Simulation summary

At the HSE06 ΔSCF on r2SCAN+rVV10 geometries level, a Sn atom (in C5H14NOSn; bonded to O, C and N, and to 2 O of the surface) of the adsorbed product of the step O-Sn(iPr)(NMe2)2* + H2O → O-Sn(iPr)(NMe2)(OH)* + HNMe2 (earlier: Sn(iPr)(NMe2)3 binds at O-H and loses NMe2 as HNMe2) on amorphous InGaZnO4 with 6.9 OH per nm² (coverage 0.86 per nm²) (remark: not checked against measurements; one small patch, and a learned potential made the glass; the surface is metastable, as it has a lower form; the product may have lower forms) shows a core-level Sn 3d5/2 binding-energy shift (relative to Sn bonded to 3 N and C in gaseous Sn(iPr)(NMe2)3) of -0.07 eV.